compound & space group & system & functional & remark & result \\
\hline
In on Si's site with added H near the interface of pseudomorphic Si0.75Ge0.25 on Si(001) & - & depth in Si0.75Ge0.25 = 3.4 Å, relative to interface 1 & r2SCAN & one site in one model; shallow levels aren't counted & stable charge across the gap of Si0.75Ge0.25 0.00 e \\
reaction 1.362 W(s) + CO(g) → 0.02128 W17O47(s) + WC(s) & - & - & optB88-vdW//rev-vdW-DF2 & not checked against measurements & electronic reaction energy -2.89 eV; reaction free energy with each gas at 1 bar (200 °C) -1.96 eV; reaction free energy with each gas at 1 bar (300 °C) -1.78 eV; reaction free energy with each gas at 1 bar (400 °C) -1.59 eV \\
OH-terminated α-cristobalite SiO2(101) with 4.9 single Si-OH groups per nm² & - & band of the bend of OH bonded to Si (mixed with the Si-O stretch of OH bonded to Si; motion of the slab's own bonds; the lower in wavenumber of 2 such; one mode per cell) at the reacting site before the step O-SiMe3* + ZrCl4 → O-ZrCl3* + SiMe3Cl (earlier: SiMe3(NMe2) binds at O-H and loses NMe2 as HNMe2), cell covering 1.6 square nanometres & PBEsol & not checked against measurements & infrared intensity (per cell, field normal to the surface) 6.7 km/mol \\
Si & - & complex of a nitrogen substitutional and a platinum substitutional, net magnetization 0 μB (q = +1), 1 μB (q = 0) & DD-r2SCAN & one charge is never the lowest (negative U); such values missed their lab check & relaxation energy (charge +1, from the geometry of charge 0) 0.12 eV; Huang Rhys factor (charge +1, from the geometry of charge 0) 5.4; effective phonon energy (charge +1, along the +1/0 configuration coordinate) 22 meV; relaxation energy (charge 0, from the geometry of charge +1) 0.12 eV; Huang Rhys factor (charge 0, from the geometry of charge +1) 5.4; effective phonon energy (charge 0, along the +1/0 configuration coordinate) 22 meV \\
splitting of surface-bound Si3H8 into adsorbed SiH3SiHSiH3 and one hydrogen adatom on the silicon-terminated (110) face of Mo3Si precovered with 7.4 bromine atoms per square nanometer & - & 1.35 nm² of surface per periodic cell & r2SCAN+rVV10//rev-vdW-DF2 & not checked against measurements; it may split as it lands; the layer rearranges into a higher form than its reference, and a lower one may exist & reaction energy (each species adsorbed separately) 0.62 eV \\
amorphous Ga2O3 & - & Ga atom (neighbours O at 1.81, 1.87, 1.88 and 1.93 Å; nearest metal Ga at 2.99 Å; 4.33 Å from the defect) at an O vacancy holding one H (charge 0; as H on metal; the missing O was bonded to 3 Ga; nearest metals Ga at 1.5 Å, Ga at 1.7 Å, Ga at 2.7 Å, Ga at 2.8 Å and Ga at 3.4 Å) & r2SCAN & not checked against measurements; a learned potential made the glass; this method's Ga and In couplings were 30 to 70% too small in two measured radicals; the isotropic part lacks core polarization; this form is never the stable one in HSE06 & isotropic ⁶⁹Ga hyperfine coupling 95.0 MHz; principal ⁶⁹Ga hyperfine value (smallest in size) 91.0 MHz; principal ⁶⁹Ga hyperfine value (middle in size) 92.0 MHz; principal ⁶⁹Ga hyperfine value (largest in size) 101 MHz \\
wurtzite BeO & P63mc, #186 & complex of a fluorine-on-oxygen substitution and the hydrogen interstitial, charge state -2 & r2SCAN & such values missed their lab check, which had only other elements; functionals differ on Be's initial-state shifts & initial-state Be 1s binding-energy shift from the perfect crystal (mean over 2 atoms 3.2 Å from the defect's centre) -1.21 eV \\
zircon (ZrSiO4) & - & complex of a missing oxygen atom and a missing oxygen atom, charge +1, spin 1/2, about C2v symmetry, nucleus: Zr with 6 O at 2.11 to 2.23 Å, 2.95 Å from the atom with the most spin & DD-PBE0 on HSE06 geometries & - & net spin on the atom (in its Voronoi cell) 0.147 electrons \\
amorphous In-Ga-Zn oxide (In:Ga:Zn = 5:1:3) & - & O atom (bonded to 4 In; 3.28 Å from the defect) at interstitial H (charge +1; as a hydroxyl; nearest metals Ga at 2.5 Å, In at 2.6 Å, In at 2.6 Å, In at 2.9 Å and In at 3.1 Å) & r2SCAN & such values missed their lab check; a learned potential made the glass & quadrupole coupling C_Q of ¹⁷O 2.25 MHz; field-gradient asymmetry η 0.35 \\
SiCl4* on Si-precovered Ni-terminated δ-Ni2Si(100) (cell axes ordered b < a < c, 15.3 Si per nm²) & - & 1.05 nm² of surface per periodic cell & rev-vdW-DF2 & - & net Bader charge on the adsorbate -0.05 e; work function change on adsorption -0.17 eV; highest harmonic wavenumber of the adsorbate 595 cm-1 \\
O interstitial in 1:1:2 (In:Ga:Zn) amorphous In-Ga-Zn oxide & - & site where the defect resides as a peroxide in charge state 0, first O coordinated by Ga (1.97, 2.05 Å), second O by Ga (1.92 Å) and Zn (1.95 Å), Fermi level at the conduction band minimum, relative to ½O2 & HISS & a learned potential made the glass; not checked against measurements, and a related check on crystals missed; one site in one model; includes a lasting rearrangement of the glass & formation energy (charge -2) -1.76 eV \\
gaseous V(C2H5)Cl3 & - & - & ωB97X-D3(BJ) & - & dipole moment 3.87 D \\
clean GaN(10-10) surface & - & C atom (in C6O5W; bonded to O and W; one of 4 alike) of reacted W(CO)6 (split into C6O5W (on Ga and N) and O (on Ga)), adsorbate coverage of 1.01 per nm² & HSE06 ΔSCF on r2SCAN+rVV10 geometries & its lab check passed, but had no case like this; other products may be lower; less sure, as electrons probably drifted into a level that the hole pulls down & core-level C 1s binding energy (from the vacuum level of the adsorbate-free surface, calibrated to one measured line) 292.21 eV \\
Ge(111), with one H on each top Ge atom & - & etch step (*Ge)2GeF2 + F(g) → (*Ge)GeF3 + *Ge• (F• breaking the Ge-Ge back bond; once the site has reacted with 1 HF), 1.25 nm² cell & rev-vdW-DF2//r2SCAN+rVV10 & not checked against measurements & reaction energy (from the separated reactants to the product, at the best site found) -3.64 eV \\
4H-SiC & P63mc, #186 & complex of a gallium-on-silicon substitution and a missing carbon atom, 4H polytype, -1 charge state, at the C site with 4 Si neighbors at 1.89 Å and the Si site with 4 C neighbors at 1.89–1.90 Å & r2SCAN & such values missed their lab check & initial-state C 1s binding-energy shift from the perfect crystal (mean over 2 atoms 2.5 Å from the defect's centre, the lower in value of 2 sorts there) -0.75 eV; initial-state C 1s binding-energy shift from the perfect crystal (one atom 2.5 Å from the defect's centre, the higher in value of 2 sorts there) -0.45 eV; initial-state C 1s binding-energy shift from the perfect crystal (one atom 3.1 Å from the defect's centre, the lower in value of 2 sorts there) 0.00 eV; initial-state C 1s binding-energy shift from the perfect crystal (one atom 3.1 Å from the defect's centre, the higher in value of 2 sorts there) 0.06 eV; initial-state C 1s binding-energy shift from the perfect crystal (mean over 2 atoms 3.3 Å from the defect's centre) -0.46 eV; initial-state C 1s binding-energy shift from the perfect crystal (one atom 3.7 Å from the defect's centre) -0.01 eV \\
amorphous 1:1:4 indium-gallium-zinc oxide & - & O atom (bonded to 1 In, 1 Ga and 2 Zn; to 1 In, 1 Ga and 1 Zn without the defect; 3.20 Å from the defect) at an O vacancy holding one H (charge -1; as H on metal; the missing O was bonded to 1 In, 1 Ga and 2 Zn; nearest metals Ga at 1.9 Å, Zn at 2.1 Å, In at 2.4 Å, Zn at 2.6 Å and In at 3.3 Å) & r2SCAN & not checked against measurements; a learned potential made the glass; it may ionize in a larger cell; metals trap two of the electrons, and in HSE06 such forms are almost never as stable as charge +1; without the cell's charged background, about 0.2 eV higher per unit of positive charge; with the core hole its sign may differ & initial-state O 1s binding-energy shift (relative to its element's mean in the defect-free film) -0.26 eV; initial-state O 1s binding-energy shift (relative to the same atom without the defect) -0.13 eV \\